Calculated properties

BaSrFe4O8 (space group Imm2) by HSE → calculated bandgap energy 4.54 eV
TaRh2Pt3 (space group Fddd) by r²SCAN → calculated bandgap energy 0.00 eV
InSb₃(PO₄)₆ (space group Pc, #7) by HSE → calculated bandgap energy 4.91 eV
Rb₃Mn₂Cl₉ (space group C2/c, #15) by r2SCAN+U+rVV10 → calculated bandgap energy 0.65 eV
BaAg₂MnV₂O₈ (space group P3̄, #147) by r2SCAN+U → calculated bandgap energy 2.56 eV
Cs₂NpV₃F₁₂ (space group R3̄m, #166) by HSE → calculated bandgap energy 0.00 eV
Cs₄AuI₃ (space group Cmmm, #65) by HSE → calculated bandgap energy 3.99 eV
SrCoNpO₅ (space group C2/c, #15) by HSE → calculated bandgap energy 2.50 eV
Er₂(SeO₃)₃ (space group P1̄, #2) by HSE (remark: 4f levels left out) → calculated bandgap energy 5.50 eV
Ba₂ScAlSe₅ (space group Cmc2₁, #36) by HSE → calculated bandgap energy 2.38 eV
RuBrF₃ (space group Cmmm, #65) by HSE → calculated bandgap energy 2.73 eV
Y₂Ag (space group Cmcm, #63) by r²SCAN → calculated bandgap energy 0.00 eV
Rh₂AuSi₄ (space group R3̄m, #166) by r²SCAN → calculated bandgap energy 0.00 eV
C₂₈H₂₂Cl₄O₄ (space group P1̄, #2) by HSE → calculated bandgap energy 1.24 eV
K₂MnSn₃O₈ (space group R3m, #160) by HSE → calculated bandgap energy 2.19 eV
Ba₂InAl₄Ge₃ (space group P4̄m2, #115) by r²SCAN → calculated bandgap energy 0.00 eV
TlAg₂ReBr₈ (space group P2/m, #10) by HSE → calculated bandgap energy 0.58 eV
SrAu₆Ge₂ (space group C2/m, #12) by r²SCAN → calculated bandgap energy 0.00 eV
LiFe₃O₄ (space group P1̄, #2) by HSE → calculated bandgap energy 1.37 eV
CaTi₄Te₈ (space group R3̄m, #166) by HSE → calculated bandgap energy 0.00 eV
NaBa₂CeF₈ (space group I4̄m2, #119) by r2SCAN+U → calculated bandgap energy 2.04 eV
Na₄Li₂SnO₅ (space group I4mm, #107) by HSE → calculated bandgap energy 4.02 eV
Ag₂P₂O₇ (space group C2/m, #12) by HSE → calculated bandgap energy 2.09 eV
cubic K₃AlF₆ by HSE → calculated bandgap energy 8.71 eV